When rhombohedral ordered Hg₀.₂Zn₀.₈Te (R3m, rhombohedral) is calculated with PET-OMAD-S (machine-learned potential) (remark: without LO-TO splitting), the highest zone-center phonon frequency is 196 cm-1.
We ran DFT-PBEsol on tetragonal hafnium titanium nickel silicide (HfTiNiSi₂) (I4̄m2, tetragonal) (remark: without LO-TO splitting) and found that its highest zone-center phonon frequency is 518 cm-1.
When TiNb2Mo4Al (R-3m) is calculated with PET-OMat-S (machine-learned potential) (remark: without LO-TO splitting), the highest zone-center phonon frequency is 303 cm-1.
When tetragonal intermetallic Ta₃W₄Cr (P4/mmm, tetragonal) is calculated with DFT-PBEsol (remark: without LO-TO splitting), the highest zone-center phonon frequency is 311 cm-1.
We ran DFT-PBEsol on Ga5P2Sb3 (R3m) (remark: without LO-TO splitting) and found that its highest zone-center phonon frequency is 349 cm-1.
We ran DFT-PBEsol on tetragonal intermetallic Hf₃RhCu₂ (P4/mmm, tetragonal) (remark: without LO-TO splitting) and found that its highest zone-center phonon frequency is 153 cm-1.
When LaPdCuSn2 (P21/m) is calculated with DFT-PBEsol (remark: without LO-TO splitting), the highest zone-center phonon frequency is 206 cm-1.
When rhombohedral intermetallic MgNi₂In₄ (R3̄m, rhombohedral) is calculated with MACE-MPA-0 (machine-learned potential) (remark: without LO-TO splitting), the highest zone-center phonon frequency is 252 cm-1.
We ran SOGGA on MgZrSb (P4/nmm) (remark: without LO-TO splitting) and found that its highest zone-center phonon frequency is 258 cm-1.
We ran rVV10 on orthorhombic ordered In₀.₅Ga₀.₅Se (Pmma, orthorhombic) (remark: without LO-TO splitting) and found that its highest zone-center phonon frequency is 265 cm-1.
We ran PET-OMat-S (machine-learned potential) on tetragonal intermetallic Sc₂RuCo (P4/mmm, tetragonal) (remark: without LO-TO splitting) and found that its highest zone-center phonon frequency is 299 cm-1.
We ran DFT-PBEsol on trigonal strontium indium aluminum germanide (SrInAlGe₂) (P3m1, trigonal) (remark: without LO-TO splitting) and found that its highest zone-center phonon frequency is 262 cm-1.
We ran PET-MAD-S 1.6 (machine-learned potential) on trigonal intermetallic SrMgAg₂Zn₂ (P3̄m1, trigonal) (remark: without LO-TO splitting) and found that its highest zone-center phonon frequency is 211 cm-1.
We ran SevenNet-l3i5 (machine-learned potential) on orthorhombic Zr₆C₂O (Pnnm, orthorhombic) (remark: without LO-TO splitting) and found that its highest zone-center phonon frequency is 462 cm-1.
We ran PET-OMat-S (machine-learned potential) on monoclinic intermetallic Ta₂Pt₄Ni₃ (C2/m, monoclinic) (remark: without LO-TO splitting) and found that its highest zone-center phonon frequency is 207 cm-1.
We ran DFT-PBEsol on BaAg2InSn (Imm2) (remark: without LO-TO splitting) and found that its highest zone-center phonon frequency is 159 cm-1.
We ran DFT-PBEsol on orthorhombic intermetallic BaSnBi₂ (Cmcm, orthorhombic) (remark: without LO-TO splitting) and found that its highest zone-center phonon frequency is 115 cm-1.
When trigonal intermetallic Ba₂Ag (P3̄m1, trigonal) is calculated with DFT-PBEsol (remark: without LO-TO splitting), the highest zone-center phonon frequency is 94 cm-1.
When orthorhombic intermetallic YPd₃Au₄ (Immm, orthorhombic) is calculated with DFT-PBEsol (remark: without LO-TO splitting), the highest zone-center phonon frequency is 190 cm-1.
When tetragonal intermetallic MoMn₂Al (P4/mmm, tetragonal) is calculated with DFT-r2SCAN (remark: doubtful; without LO-TO splitting), the highest zone-center phonon frequency is 298 cm-1.
When tetragonal yttrium cobalt ruthenium germanide (YCoRuGe₂) (I4̄m2, tetragonal) is calculated with DFT-PBEsol (remark: without LO-TO splitting), the highest zone-center phonon frequency is 317 cm-1.
When tetragonal intermetallic WMo₂Cr (P4mm, tetragonal) is calculated with PET-OMat-S (machine-learned potential) (remark: without LO-TO splitting), the highest zone-center phonon frequency is 284 cm-1.
We ran SevenNet-l3i5 (machine-learned potential) on cubic yttrium gallium fluoride (YGaF₆) (Fm3̄m, cubic) (remark: without LO-TO splitting) and found that its highest zone-center phonon frequency is 635 cm-1.
We ran PET-OMat-S (machine-learned potential) on cubic intermetallic TaVRuAl (F4̄3m, cubic) (remark: without LO-TO splitting) and found that its highest zone-center phonon frequency is 314 cm-1.
We ran DFT-PBEsol on tetragonal intermetallic TiTaMo₂ (P4mm, tetragonal) (remark: without LO-TO splitting) and found that its highest zone-center phonon frequency is 281 cm-1.
When orthorhombic yttrium gallium telluride (Y₂GaTe) (Cmcm, orthorhombic) is calculated with DFT-PBEsol (remark: without LO-TO splitting), the highest zone-center phonon frequency is 187 cm-1.
When rhombohedral cadmium mercury zinc telluride (CdHgZn₃Te₅) (R3m, rhombohedral) is calculated with PET-OMat-S (machine-learned potential) (remark: without LO-TO splitting), the highest zone-center phonon frequency is 180 cm-1.
We ran DFT-PBEsol on orthorhombic hafnium phosphide (Hf₃P) (Cmcm, orthorhombic) (remark: without LO-TO splitting) and found that its highest zone-center phonon frequency is 329 cm-1.
We ran PET-OMAD-S (machine-learned potential) on tetragonal intermetallic Sc₂Zn₂Al (P4/mbm, tetragonal) (remark: without LO-TO splitting) and found that its highest zone-center phonon frequency is 267 cm-1.
When tetragonal titanium vanadium germanide (TiVGe) (I4/mmm, tetragonal) is calculated with PET-OMat-S (machine-learned potential) (remark: without LO-TO splitting), the highest zone-center phonon frequency is 314 cm-1.
When orthorhombic NiO₂F (C222₁, orthorhombic) is calculated with DFT-r2SCAN (remark: without LO-TO splitting), the highest zone-center phonon frequency is 1076 cm-1.
When monoclinic intermetallic Ca₂ScCu₉ (C2/m, monoclinic) is calculated with MACE-MPA-0 (machine-learned potential) (remark: without LO-TO splitting), the highest zone-center phonon frequency is 245 cm-1.